First-principles data

Compound, Case, Functional, Remark, E(q) − [E(q+1) + E(q−1)]/2 (positive means charge state q is never stable) [eV]
amorphous Ga-Zn oxide (Ga:Zn = 2:1), "O vacancy (charge +1; the missing O was bonded to 2 Ga and 1 Zn; nearest metals Zn at 1.9 Å, Ga at 1.9 Å, Ga at 2.5 Å, Ga at 3.1 Å and Ga at 3.2 Å)", DFT-HSE06, not checked against measurements; a learned potential made the glass, 0.77